Calculated properties

At the HSE06-D3(BJ)//r2SCAN+rVV10 level, the reaction Zr* + en(g) → Zr(en)* (en = ethylenediamine) at the added Zr atom (originally bonded to 6 F) on β-ZrF4(100) with one added ZrF4 unit (1.54 nm² cell) (remark: not checked against measurements) shows a ligand uptake energy (negative = exothermic) of -3.09 eV.

According to ωB97M-V//r2SCAN+rVV10, the reaction Zr(SCH3)2* + CH3SH(g) → Zr(SCH3)3* + H* (on O) at a top Zr atom (originally bonded to 6 O) on bare (1̄11) surface of monoclinic ZrO₂ (surface unit cell of 1.33 nm²) (remark: not checked against measurements; a state may be metastable) has a ligand uptake energy (negative = exothermic) of 0.25 eV.